First-principles data

According to r²SCAN+rVV10, the reaction GaCl2* → GaCl* + Cl* (decomposition of an adsorbed fragment; the group's Cl moves to a surface Si atom that is three or more bonds from its site, and its Ga atom bonds to a surface Si atom that is two bonds from its site) at the two atoms of one dimer (Si-GaCl2 and Si-Cl) on otherwise unpassivated Si(001)-(2×1) (2.36 nm² cell) (remark: the reference surface isn't in its lowest form) has a zero-point correction to the activation barrier (from an intermediate) of -0.01 eV.